DFT results

With DFT-LDA, we obtain for the (110) surface of Fe6CoPt2Ni in P4mm (7.7 Å film) a vacuum work function of 4.91 eV.